{"compound": "tetragonal GeGa2Te4", "space_group": "I-4m2", "method": "DFT-PBE", "remark": "without LO-TO splitting", "top zone-centre optical mode [1/cm]": 170}